First-principles data

DFT (PBEsol) predicts that a neutral Si vacancy in stishovite (SiO2) (space group P42/mnm) (24-atom cell, Si-rich) has a formation energy of 14.14 eV. SevenNet-0 (machine-learned potential) predicts that neutral V_N (site 2 of 6) in InGa2Al3N6 (space group Cm) (pure-element reservoirs, 36-atom supercell) has a formation energy of 4.57 eV. rVV10 gives a neutral Sb-on-Ge antisite (site 1 of 2) in GaGe2SbTe5 (space group P3m1) (36-atom cell, from the pure elements) a formation energy of -0.08 eV. PET-OMat-S (machine-learned potential) gives neutral V_Si (13-fold site) in Ru5Si3 (space group Pbam) (32-atom cell, Si-rich growth conditions) a formation energy of 3.49 eV. DFT (LDA) gives neutral V_Mg (site 1 of 2) in ordered Mg0.75Zn0.25O (space group P-6m2) (pure-element reservoirs, 32-atom supercell) (remark: doubtful: it includes the strain energy of another functional's geometry) a formation energy of 8.73 eV. DFT (r2SCAN) predicts that neutral V_Sn in Pb2SnSe3 (space group P-3m1) (pure-element reservoirs, 24-atom supercell) has a formation energy of 1.46 eV. DFT (PBE) predicts that neutral Ga_As in ordered GaSb0.25As0.75 (space group P-43m) (pure-element reservoirs, 32-atom supercell) has a formation energy of 1.61 eV. DFT (LDA) predicts that a neutral Bi vacancy (site 6 of 6) in Bi6Te5Se (space group P3m1) (36-atom cell, from the pure elements) has a formation energy of 1.72 eV. PET-OMat-S (machine-learned potential) gives neutral V_Ga in gallium(III) phosphide (32-atom cell, Ga-rich growth conditions) a formation energy of 4.30 eV. DFT (LDA) gives neutral W_Se in ordered WS1.5Se0.5 (space group P3m1) (pure-element reservoirs, 24-atom supercell) (remark: doubtful: it includes the strain energy of another functional's geometry) a formation energy of 5.97 eV. DFT (PBEsol) gives a neutral Bi vacancy in Na3BiSe4 (space group I-43m) (32-atom cell, from the pure elements) a formation energy of 0.43 eV. MACE-MPA-0 (machine-learned potential) predicts that a neutral N vacancy (site 2 of 3) in Hf2Ti6CN7 (space group I4/mmm) (32-atom cell, from the pure elements) has a formation energy of 2.85 eV. SevenNet-l3i5 (machine-learned potential) gives a neutral I interstitial in Rb2PtI6 (space group Fm-3m) (36-atom cell, from the pure elements) a formation energy of 0.69 eV. DFT (PBE) gives neutral V_O (next to 1 Ge) in Hf2GeSiO8 (space group I-4) (pure-element reservoirs, 24-atom supercell) a formation energy of 3.77 eV. SevenNet-l3i5+D3(BJ) (machine-learned potential) gives neutral Al_Cu in 2H delafossite copper(I) aluminate (pure-element reservoirs, 32-atom supercell) a formation energy of -1.20 eV. DFT (PBE) predicts that a neutral Sn-on-Co antisite in quaternary Heusler MnCoNiSn (space group F-43m) (32-atom cell, from the pure elements) has a formation energy of 2.50 eV. DFT (PBE) predicts that a neutral Si vacancy (site 1 of 4) in Si6C5Ge (space group R3) (24-atom cell, from the pure elements) (remark: doubtful: it includes the strain energy of another functional's geometry) has a formation energy of 4.91 eV. rev-vdW-DF2 gives a neutral H interstitial in 1T-TiTe2 (space group P-3m1) (27-atom cell, Te-rich) a formation energy of 0.65 eV. r2SCAN+D3(BJ) predicts that a neutral Zn interstitial in Zn2SSe (space group P3m1) (36-atom cell, from the pure elements) has a formation energy of 3.05 eV. DFT (PBE) gives neutral Zr_i in HfZr4C2N3 (space group Cm) (pure-element reservoirs, 30-atom supercell) a formation energy of 10.59 eV. PET-MAD-S 1.6 (machine-learned potential) gives neutral V_As (site 2 of 2) in Cu6Hg3As4S12 (space group R3) (pure-element reservoirs, 25-atom supercell) a formation energy of 1.65 eV. PBE+D3(BJ) predicts that a neutral Ti vacancy in β-TiCl3 (space group P63/mcm) (24-atom cell, Ti-rich) has a formation energy of 2.46 eV. LAK gives a neutral Pd-on-Sc antisite in half-Heusler ScPdSb (space group F-43m) (24-atom cell, from the pure elements) (remark: doubtful: it includes the strain energy of another functional's geometry) a formation energy of 3.21 eV. SevenNet-0 (machine-learned potential) gives a neutral Mg vacancy in MgSiO3 (space group C2/m) (30-atom cell, from the pure elements) a formation energy of 7.33 eV. DFT (PBE) predicts that neutral Sn_Cd in CdSn2Te3 (space group P-3m1) (pure-element reservoirs, 24-atom supercell) (remark: doubtful) has a formation energy of -0.05 eV. SevenNet-0 (machine-learned potential) predicts that neutral V_Au (8-fold site) in SrAu5 (space group P6/mmm) (36-atom cell, Au-rich growth conditions) has a formation energy of 0.52 eV. DFT (PBEsol) predicts that neutral Zn_Hf in cubic Laves phase HfZn2 (24-atom cell, Zn-rich growth conditions) has a formation energy of -0.24 eV. PET-OMat-S (machine-learned potential) predicts that neutral V_As in aluminum arsenide (space group I-4m2) (As-rich chemical potentials, 32 atoms per supercell, biaxial ε∥ = +1.5% in (001)) has a formation energy of 3.81 eV. DFT (PBE) gives neutral V_Ga in YScGaN3 (space group P3m1) (-3% biaxial (0001) strain, 24-atom supercell, elemental reference states) a formation energy of 5.65 eV. PET-OMat-S+D3(BJ) (machine-learned potential) gives neutral In_As (site 3 of 6) in InGaAlAs3 (space group P1) (pure-element reservoirs, 24-atom supercell) a formation energy of 2.04 eV. MACE-MPA-0 (machine-learned potential) predicts that neutral V_O (site 2 of 2) in Li2TaNbO6 (space group R3) (pure-element reservoirs, 40-atom supercell) has a formation energy of 5.07 eV. SevenNet-l3i5 (machine-learned potential) predicts that a neutral Sn-on-Pb antisite (site 2 of 2) in Pb3Ti2SnO9 (space group Cmm2) (30-atom cell, from the pure elements) has a formation energy of 0.05 eV.